Computed values

zinc-blende gallium monophosphide in F-43m, tin dopant on a phosphorus site (Sn(P)), in the q = -1 charge state by PBEsol → distance from Sn to Ga (the 4 nearest Ga) 2.50 Å, stretching force constant between Sn and Ga (the 4 nearest Ga) 8.7 eV/Å²